Calculated properties

- beta-silicon nitride, pair made of a Ge atom occupying a Si lattice site and an O atom occupying a N lattice site, charge 0, spin 1/2, on the N site with 3 Si at a mean 1.73 Å, about Cs symmetry, nucleus: N with 3 Si at 1.74 Å, 3.76 Å from the atom with the most spin: DD-PBE0 on HSE06 geometries (remark: this charge is never the stable one) isotropic ¹⁴N hyperfine coupling a 1.34 MHz, axial ¹⁴N hyperfine coupling b (A∥ = a + 2b) 0.71 MHz, quadrupole coupling eQVzz/h of ¹⁴N -2.39 MHz, net spin on the atom (in its Voronoi cell) 0.021 electrons
- w-aluminum nitride, Al interstitial, charge 0, spin 1/2, about Cs symmetry, nucleus: N with 4 Al at 1.85 to 1.90 Å, 3.65 Å from the atom with the most spin: PBEsol on HSE06 geometries isotropic ¹⁴N hyperfine coupling a 24.9 MHz, axial ¹⁴N hyperfine coupling b (A∥ = a + 2b) 2.39 MHz, quadrupole coupling eQVzz/h of ¹⁴N -0.31 MHz, net spin on the atom (in its Voronoi cell) 0.060 electrons